Computed values

Task: estimate the DFT-HSE06 result for SnSi4O9 (C2) (remark: doubtful).
Answer: effective mass of electrons 1.40 m₀

Task: estimate the DFT-HSE06 result for C6H12N2O4Sn (C2/c) (remark: doubtful).
Answer: effective mass of electrons 7.39 m₀

Q: What does r2SCAN+rVV10 give for potassium aluminate (Pbca) (+1.6% biaxial strain in the (001) plane)?
A: The effective mass of electrons is 0.43 m₀.

Q: What does DFT-r2SCAN give for Ca3Sc3Sn2TaO14 (P321) (at 3 GPa)?
A: The effective mass of electrons is 0.58 m₀.

Q: What does DFT-PBEsol give for PbLa2Nb2O9 (I4/mmm) (on the lattice of BaLa2Nb2O9)?
A: The effective mass of electrons is 0.44 m₀.

Task: estimate the r2SCAN+rVV10 result for AlB2N3 (Cm).
Answer: effective mass of electrons 0.96 m₀

Task: estimate the r2SCAN+D3(BJ) result for In2TeSe (P3m1).
Answer: effective mass of electrons 0.10 m₀

Task: estimate the DFT-PBEsol result for Sb3AuO6 (P2/m) (remark: doubtful: the gap is so narrow that the bands may be inverted).
Answer: effective mass of electrons 0.93 m₀